{"compound": "Nb7As4", "space_group": "C2/m", "system": "r2SCAN structure, axes b < c < a", "method": "DFT-HSE06", "average carrier speed at the Fermi level [×10⁵ m/s]": 3.63}
{"compound": "surface-hydroxylated (0001) α-Al2O3 (areal density of bridging OH = 15.3 nm⁻²)", "system": "N atom (in a molecule with no bond to the surface; bonded to 2 H and C; accepting an H bond from O) of intact adsorbed aniline, 0.73 nm⁻² coverage", "method": "PBEsol ΔSCF on r2SCAN+rVV10 geometries", "nitrogen 1s ionisation energy referred to the adsorbate-free surface's vacuum level after calibration against a single measured line [eV]": 404.78}
{"compound": "gaseous GaH(OtBu)⁻", "system": "singlet, anion of: (tert-butoxo)hydridogallium", "method": "ωB97X-D3(BJ)", "zero-point energy correction [eV]": 3.530}
{"compound": "amorphous In-Ga mixed oxide with a molar In-to-Ga ratio of 1:1", "system": "Ga atom (bonded to 5 O; to 4 O without the defect; 3.80 Å from the defect) at interstitial H (charge -1; as a hydroxyl; nearest metals In at 2.4 Å, In at 2.5 Å, Ga at 2.8 Å, In at 2.9 Å and In at 3.0 Å)", "method": "HSE06 on r2SCAN geometries", "remark": "such values missed their lab check; a learned potential made the glass; it may ionize in a larger cell; metals trap two of the electrons, and in HSE06 such forms are almost never as stable as charge +1; includes a lasting rearrangement of the glass", "⁷¹Ga quadrupolar coupling constant C_Q [MHz]": 21.3}
{"compound": "amorphous phase of In-Ga-Zn-O with 10:1:1 cation stoichiometry", "system": "In atom (bonded to 7 O at 2.09 to 2.58 Å), undefected host, quenched structure no. 3", "method": "HSE06 on r2SCAN geometries", "remark": "such values missed their lab check, which had only other elements; a learned potential made the glass", "¹¹⁵In quadrupolar coupling constant C_Q [MHz]": -217}
{"compound": "Cu2O(100) with 5.6 bridging OH per nm² (a model of copper's native oxide)", "system": "reaction Hf(NMe2)4 → Hf(NMe2)3* + NMe2* (Hf(NMe2)4 = tetrakis(dimethylamido)hafnium) at a full inhibitor layer of acetic acid (bound by AcOH + OH* → C2H3O2* + H2O; 5.6 per nm²), 1.43 nm² cell", "method": "r2SCAN+rVV10", "remark": "not checked against measurements; a surface atom is drawn up, over an unknown barrier; in the adsorbed product the ligand only bridges to the surface", "final-state energy with products adsorbed, relative to reactants at infinite separation [eV]": 0.77}
{"compound": "N dangling bond (backed by three Ga) near the interface of SiO2 on GaN(1-100)", "system": "0.9 Å into the GaN from interface 2, Fermi level at the VBM of GaN, against H2 molecules", "method": "DFT-HSE06", "remark": "one site in one model; not checked against measurements", "defect formation energy from the H-passivated site, charge state 0 [eV]": 2.74, "defect formation energy from the H-passivated site, charge state -1 [eV]": 4.20}
{"compound": "wurtzite AlN", "space_group": "P63mc", "system": "Si on N's site, charge 0, spin 1/2, about C1 symmetry, nucleus: N with 4 Al at 1.87 to 1.89 Å, 3.13 Å from the atom with the most spin", "method": "DFT-HSE06", "nitrogen-14 hyperfine interaction tensor eigenvalue closest to zero [MHz]": 2.77, "¹⁴N A-tensor eigenvalue of intermediate magnitude [MHz]": 2.82, "¹⁴N hyperfine A-tensor eigenvalue with the largest absolute value [MHz]": 6.73, "part of the ¹⁴N hyperfine constant a_iso due to core-electron spin polarization [MHz]": -1.16}